First-principles data

I3NaV (P63/mmc, #194) by B3LYP (remark: not the ground state) → calculated VBM–CBM gap 3.06 eV
CaSc2Se4 (I422, #97) by optB88-vdW → calculated VBM–CBM gap 1.12 eV
Cu3La2O6Y (C2/m, #12) by DFT-PBEsol → calculated VBM–CBM gap 2.47 eV
Nb6TaZn (I4/mmm, #139) by HSEsol → calculated VBM–CBM gap 0.00 eV
NaSe (P-1, #2) by GW (G0W0 from HSE06) → calculated VBM–CBM gap 3.20 eV
Y5RuAl4 (P4/mmm) by HSEsol → calculated VBM–CBM gap 0.00 eV
In2Al5As6Sb (R3m), -2.25% biaxial strain in the (0001) plane by vdW-DF3-opt2 → calculated VBM–CBM gap 0.00 eV
PtSiTi (F-43m, #216), +1% (110) biaxial strain by GLLB-SC → calculated VBM–CBM gap 1.34 eV